Simulation summary

Within PBEsol ΔSCF on r2SCAN+rVV10 geometries, a surface Hf atom (bonded to 6 O, and to O of the adsorbate; 1.6 Å below the adsorbate-free surface's top heavy atom) beside reacted acetic acid (split into C2H3O2 (on Hf) and H (on N)) on aminated (001) surface of monoclinic HfO2 with 3.8 bridging NH2 and 3.8 bridging OH groups per nm² (coverage = 0.95/nm2) (remark: its lab check passed, but had no case like this; the surface is metastable, as it has a lower form; its calibration, in a metal, may not carry over; other products may be lower; less sure for a transition metal in a compound) is found to have a core-level Hf 4f7/2 binding energy (from the vacuum level of the adsorbate-free surface, calibrated to one measured line) of 20.56 eV.